According to r2SCAN+D3(BJ), VZrPt2S8 (P3m1) (at 1.5 GPa) has a dilatation ΔV/V of -3.675 %.

According to r²SCAN, CaCoGe (P4/nmm, tetragonal) (at p = 9 GPa) has a dilatation ΔV/V of -9.820 %.

At the r2SCAN+D3(BJ) level, C8H28F6N2O4V2 (P-1) (at 1 GPa) shows a dilatation ΔV/V of -4.705 %.

At the HSE06 level, MgCd6ZnS8 (P-42m) (at 1 GPa) shows a dilatation ΔV/V of -1.575 %.

At the r²SCAN level, GeO5PbTi (C2/c, monoclinic) (at p = 4 GPa) shows a dilatation ΔV/V of -3.007 %.

According to r²SCAN, N4RuTi2Zr (P-6m2, hexagonal) (at p = 9 GPa) has a dilatation ΔV/V of -3.342 %.

At the r²SCAN level, Ti3Mo2C2N3 (R3m) (at 8 GPa) shows a dilatation ΔV/V of -2.494 %.

At the r²SCAN level, Y3P2Bi (P-3m1) (at 2 GPa) shows a dilatation ΔV/V of -2.417 %.

According to PBEsol, RbCrTeO6 (P312) (at 15 GPa) has a dilatation ΔV/V of -21.38 %.

According to r²SCAN, Zr2S (P63/mmc) (at 7.5 GPa) has a dilatation ΔV/V of -5.311 %.

At the PBEsol level, YPt2Ge2 (P4/nmm) (at 9 GPa) shows a dilatation ΔV/V of -6.028 %.

According to HSE06, Cd3PbS3Se (R3m, rhombohedral) (at p = 2 GPa) has a dilatation ΔV/V of -3.613 %.